Hg7CdZn8S16 (P1), (13-4) surface; DFT (r2SCAN); surface formation energy 0.3 J/m^2
Sc3GeN2 (No. 194); DFT (r2SCAN); average volume per atom 14 Å3/atom
Hf2CSe (P63/mmc); r²SCAN+rVV10; net spin moment 0.0 μB/atom
Fe11Ru5 (No. 123); DFT (r2SCAN); maximum magnetic moment on an individual atom 3.01 μ_B; μ0M 2.02 T; modulus of the electron spin polarization P(EF) 38 %; E(lowest non-FM order) − E(FM) 47 meV per magnetic atom
Hf36ZrSi17C18 (No. 187); DFT (r2SCAN); shear modulus 108 GPa; Young's modulus E 266 GPa
PtAs (No. 164); DFT (r2SCAN); shear modulus 33 GPa; Young's modulus E 92 GPa
Ti16OsC8As7 (No. 187); DFT (r2SCAN); volumetric mass density 6.18 g/cm3; formation energy ΔEcp relative to the most competing phases 105 meV atom⁻¹; cohesive energy Ec 6.03 eV per atom; N(EF) 0.63 per eV per atom
MnCr2O4 (Fd-3m); DFT (r2SCAN) (remark: the magnetic order is undecided); maximum magnetic moment on an individual atom 3.94 μ_B; μ0M 0.31 T; E(lowest non-FM order) − E(FM) -47 meV per magnetic atom [measured: saturation moment per atom 0.171 μB (spinel)]
ScGaO3 (No. 12); DD-RSH-CAM with spin-orbit coupling; theoretical energy gap 6.8 eV
Ca2FeSbO6 (No. 14), neutral vacant oxygen site (Va(O)), in the oxygen-rich limit; r²SCAN+U; energy of formation 4.3 eV
Ag2CdGeTe2S2 (C2), (100) surface; the study of adsorption in HSE06 (starting from r²SCAN+rVV10's structures); adsorption energy E_ads of CO calculated with the HSE06 hybrid functional -0.13 eV
(11-20)-oriented ordered Mg0.5Hg0.5Te surface (No. 160); r²SCAN+rVV10 (remark: on (11−20), O next to Mg, H to Te); energy of H2O fragments coadsorbed on neighboring sites, in the trial's functional -0.77 eV
Hf2Zr3N4 (C2/m); DFT (r2SCAN); average volume per atom 13 Å3/atom
NdAlGe (I41md), (110) surface; DFT (r2SCAN); surface formation energy 1.1 J/m^2
Ca2In2S5 (No. 164); hybrid DFT (HSE06); theoretical smallest direct band-gap energy Eg,dir 1.67 eV
ZnGeTeO6 (P42nm); r²SCAN+rVV10; volumetric mass density 6.46 g/cm3; formation energy ΔEcp relative to the most competing phases 8 meV atom⁻¹; cohesive energy Ec 4.33 eV per atom